According to r2SCAN, a neutral O vacancy defect (Vac(O)) (site 1 of 4) in ordered Hf0.5Zr0.5O2 (space group Pc, #7) (24-atom cell) has an average outward displacement of the defect's nearest neighbors of 0.009 Å and a largest displacement of a host atom of 0.080 Å. According to PBE, a neutral Bi vacancy defect (Vac(Bi)) in Zr-Mo-Bi compound Zr3Mo3Bi2 (space group R32, #155) (32-atom cell) has an electronic DOS in a window of about ±0.4 eV centered on the Fermi energy of 0.862 states/eV per atom. At the PW91 level, ordered Sn0.5Ge0.5Se (space group Cm, #8) shows a theoretical VBM–CBM gap of 0.32 eV. According to PBE, a neutral Zr vacancy defect (Vac(Zr)) (site 2 of 3) in zirconium niobium nitride Zr3NbN4 (space group I4/mmm, #139) (32-atom cell) has an average outward displacement of the defect's nearest neighbors of 0.036 Å and a largest displacement of a host atom of 0.114 Å. At the PBEsol level, a two-dimensional structure of Na2ReI3Br3 shows an E_f of -0.83 eV atom⁻¹. According to r2SCAN, the (100) surface plane of cobalt nickel silicide CoNi2Si6 (space group I4/mmm, #139) (5.7 Å film) has a workfunction of 5.09 eV. At the PBEsol level, a neutral Sb vacancy (next to 3 Se and 3 Te) in a sheet of BiSb3Te4Se2 (20-atom cell, from the pure elements) (remark: doubtful: it includes the strain energy of another functional's geometry) shows a defect formation energy of 2.47 eV. According to r2SCAN, ordered Sn0.5Ge0.5O2 (space group Pmmm, #47) has a B_0 of 231 GPa. According to WC, a neutral Sn vacancy (site 1 of 2) in Sn2GeSiO8 (space group Cmm2) (24-atom cell, from the pure elements) (remark: doubtful: it includes the strain energy of another functional's geometry) has a defect formation energy of 10.35 eV. According to r2SCAN0, ordered Mg0.5Zn0.5O (space group R-3m, #166) has a theoretical widest gap in the density of states around E_F of 5.670 eV and a theoretical E_LUMO − E_HOMO of 5.670 eV. Measurements on Mg0.5Zn0.5O (alloy) find a band gap of 4.5 eV (film). According to HSE06, a neutral N vacancy defect (Vac(N)) (site 2 of 6) in scandium aluminum nitride ScAl5N6 (space group Cm, #8) (36-atom cell) has a theoretical widest gap in the density of states around E_F of 1.242 eV, a theoretical E_LUMO − E_HOMO of 1.178 eV, a net spin magnetization integrated over the cell of 1 μB and a maximum site-projected spin moment of 0.176 μB. At the PBE level, the (010) surface of InSn (space group Cmme) (6.9 Å film) shows a specific surface energy of 0.37 J m-2.